{"formula": "SrMg4Zn", "sg": "Pmma", "case": "neutral Mg vacancy (next to 8 Mg, 2 Sr and 2 Zn), 24-atom cell", "xc": "HSE", "DOS near EF (about ±0.4 eV) [states/eV per atom]": 0.431}
{"formula": "AuCu I", "case": "silver-for-gold substitution (Ag_Au), Ag doping level: 12.5%", "xc": "OFR2", "DOS near EF (about ±0.4 eV) [states/eV per atom]": 0.292}
{"formula": "monoclinic LaPtGe2", "sg": "P2_1/m, #11", "case": "neutral platinum vacancy (V_Pt), 32-atom simulation cell", "xc": "HSEsol", "DOS near EF (about ±0.4 eV) [states/eV per atom]": 0.334}
{"formula": "orthorhombic Sr3Al2Si2", "sg": "Immm, #71", "xc": "HSE", "DOS near EF (about ±0.4 eV) [states/eV per atom]": 0.244}
{"formula": "tetragonal Nb2Pt9Au", "sg": "P4/mmm, #123", "case": "neutral platinum vacancy (V_Pt) (site 4 of 4), 24-atom simulation cell", "xc": "MVS", "DOS near EF (about ±0.4 eV) [states/eV per atom]": 0.473}
{"formula": "trigonal Nb2W2S7Te", "sg": "P3m1, #156", "case": "scandium-for-tungsten substitution (Sc_W) (site 2 of 2), 1 of 6 replaced", "xc": "GFN1-xTB (tight binding)", "DOS near EF (about ±0.4 eV) [states/eV per atom]": 0.833}
{"formula": "trigonal Hf2TaS4Te2", "sg": "P3m1, #156", "xc": "MS1", "DOS near EF (about ±0.4 eV) [states/eV per atom]": 0.362}
{"formula": "tetragonal HfZrCN", "sg": "P4mm, #99", "case": "neutral zirconium-on-hafnium antisite defect (Zr_Hf) (next to 1 C and 5 N), 48-atom simulation cell", "xc": "vdW-DF3-opt1", "DOS near EF (about ±0.4 eV) [states/eV per atom]": 0.242}
{"formula": "monoclinic TaMo3S4Te4", "sg": "Pm, #6", "case": "iodine-for-tellurium substitution (I_Te) (site 3 of 4), 1 of 8 replaced", "xc": "vdW-DF2", "DOS near EF (about ±0.4 eV) [states/eV per atom]": 0.255}
{"formula": "tetragonal CoNiAgAl3", "sg": "I4/mmm, #139", "xc": "mBEEF", "DOS near EF (about ±0.4 eV) [states/eV per atom]": 0.490}
{"formula": "Ca4Pd3Ag", "sg": "Pmm2", "xc": "GGA-PBEsol", "DOS near EF (about ±0.4 eV) [states/eV per atom]": 0.362}
{"formula": "rhombohedral SrSc2FeO6", "sg": "R-3, #148", "case": "cobalt-for-iron substitution (Co_Fe), 1 of 4 replaced", "xc": "BEEF-vdW", "DOS near EF (about ±0.4 eV) [states/eV per atom]": 0.303, "DOS spin polarization near EF [%]": -66.52, "total spin magnetic moment of the cell [μ_B]": 7, "highest spin magnetic moment among all atomic sites [μ_B]": 1.963}
{"formula": "Ca3Ru4Ga4", "sg": "I-43m", "case": "neutral Ca vacancy, 33-atom cell", "xc": "optB88-vdW", "DOS near EF (about ±0.4 eV) [states/eV per atom]": 0.730}
{"formula": "trigonal CoCuAl4", "sg": "P3m1, #156", "case": "gallium-for-aluminum substitution (Ga_Al) (next to 9 Al and 3 Cu), 1 of 16 replaced", "xc": "r2SCAN+rVV10", "DOS near EF (about ±0.4 eV) [states/eV per atom]": 0.395, "DOS spin polarization near EF [%]": -22.61, "total spin magnetic moment of the cell [μ_B]": 3.63, "highest spin magnetic moment among all atomic sites [μ_B]": 1.048}
{"formula": "rock salt neptunium monophosphide", "xc": "LDA", "DOS near EF (about ±0.4 eV) [states/eV per atom]": 3.056, "DOS spin polarization near EF [%]": 78.80, "highest spin magnetic moment among all atomic sites [μ_B]": 3.214, "experiment": "ordered moment 2.3 μB (NaCl type, for Np, larger of two moments in 3+3- structure)"}
{"formula": "trigonal Hf6C", "sg": "P-31m, #162", "case": "germanium-for-carbon substitution (Ge_C), 1 of 4 replaced", "xc": "r2SCAN-L", "DOS near EF (about ±0.4 eV) [states/eV per atom]": 0.804}
{"formula": "Sr2CaTcO6", "sg": "I4/m", "xc": "HSE12s+SOC", "DOS near EF (about ±0.4 eV) [states/eV per atom]": 0.256}
{"formula": "monoclinic Ta6WC7", "sg": "C2/m, #12", "xc": "GGA-PBEsol", "DOS near EF (about ±0.4 eV) [states/eV per atom]": 0.343}
{"formula": "orthorhombic W2MoAl", "sg": "Ama2, #40", "case": "niobium-for-molybdenum substitution (Nb_Mo), 1 of 8 replaced", "xc": "BEEF-vdW", "DOS near EF (about ±0.4 eV) [states/eV per atom]": 0.393}
{"formula": "Ta2Ge", "sg": "I4/mcm", "case": "Sn substituting for Ge, 25% Sn", "xc": "r²SCAN", "DOS near EF (about ±0.4 eV) [states/eV per atom]": 0.572}
{"formula": "tetragonal ScRhAu2", "sg": "P4/mmm, #123", "case": "neutral scandium vacancy (V_Sc), 32-atom simulation cell", "xc": "r²SCAN", "DOS near EF (about ±0.4 eV) [states/eV per atom]": 0.347}
{"formula": "orthorhombic AuTlSb", "sg": "Pna2_1, #33", "case": "neutral gold vacancy (V_Au) (site 2 of 2), 24-atom simulation cell", "xc": "HSE", "DOS near EF (about ±0.4 eV) [states/eV per atom]": 0.290}
{"formula": "Co2AlSi2", "sg": "P-3m1", "case": "Be substituting for Si, 16.7% Be", "xc": "HSE", "DOS near EF (about ±0.4 eV) [states/eV per atom]": 0.362}
{"formula": "monoclinic Sr3In11", "sg": "C2/m, #12", "case": "lead-for-indium substitution (Pb_In) (10-fold site), 1 of 22 replaced", "xc": "HSE", "DOS near EF (about ±0.4 eV) [states/eV per atom]": 0.341}
{"formula": "tetragonal Ni7GaP2", "sg": "I4/mmm, #139", "xc": "HSEsol", "DOS near EF (about ±0.4 eV) [states/eV per atom]": 0.298}
{"formula": "CaPtGe", "sg": "P31m", "case": "As substituting for Ge, 1 in 9", "xc": "r²SCAN", "DOS near EF (about ±0.4 eV) [states/eV per atom]": 0.404}
{"formula": "orthorhombic Mn4PdNi5", "sg": "Pmmm, #47", "xc": "GGA-PBEsol", "DOS near EF (about ±0.4 eV) [states/eV per atom]": 0.972, "DOS spin polarization near EF [%]": 3.11, "frequency of the highest optical mode at Γ in the computed cell [cm⁻¹]": 287.6, "highest spin magnetic moment among all atomic sites [μ_B]": 3.457}
{"formula": "tetragonal TaWN", "sg": "P4/nmm, #129", "xc": "r2SCAN-L", "DOS near EF (about ±0.4 eV) [states/eV per atom]": 0.236}
{"formula": "orthorhombic Ca2Ni4InSb3", "sg": "C222, #21", "xc": "r²SCAN", "DOS near EF (about ±0.4 eV) [states/eV per atom]": 0.527}
{"formula": "monoclinic LaPtNi2", "sg": "C2/m, #12", "case": "neutral lanthanum vacancy (V_La) (20-fold site), 36-atom simulation cell", "xc": "GGA-PBEsol", "remark": "doubtful: it relaxed to a cell whose proportions differ from the given one's by over 8%", "DOS near EF (about ±0.4 eV) [states/eV per atom]": 0.902, "DOS spin polarization near EF [%]": -8.07, "total spin magnetic moment of the cell [μ_B]": 2.083, "highest spin magnetic moment among all atomic sites [μ_B]": 0.162}
{"formula": "hexagonal WNi7", "sg": "P-6m2, #187", "xc": "HISS", "DOS near EF (about ±0.4 eV) [states/eV per atom]": 0.468}
{"formula": "TaMoN", "sg": "P4/nmm", "case": "V substituting for Ta, 1 in 8", "xc": "r2SCAN+SOC", "DOS near EF (about ±0.4 eV) [states/eV per atom]": 0.294}